Calculated properties

crystal, symmetry, system, theory, ionisation energy [eV], observed
S4 Sn1 Zr1, P2/m, "isolated sheet, 1 layer thick", LDA, 6.65, -
aluminium nitride(001) surface, Fm-3m, 4.0-Å-thick slab, HSE06+D3(BJ), 5.60, "AlN (P63mc): ionisation energy = 9.5 eV (air-exposed epitaxial film, unchanged after sputter and anneal, synchrotron ARUPS)"